Computed values

[DFT-LDA] L10 AuCu, uniaxial strain ∥ [100]: +2%, transverse dimensions constant: electronic density of states near the Fermi level (within about 0.2 eV) = 0.262 states/eV per atom, average v_F = 11.20 10⁵ m/s
[DFT (r2SCAN)] FrTl2Cl3 (I4/mmm): length of lattice vector a = 4.771 Å, cell parameter along the c axis = 19.94 Å, theoretical density = 5.403 g cm⁻³, avg. NN distance r_NN = 3.152 Å, average distance from Tl to its 6 nearest neighbors = 3.322 Å